Calculated properties

With DFT-PBE, we obtain for CSiO₄ (P2₁) a heat of formation of -1.77 eV/atom.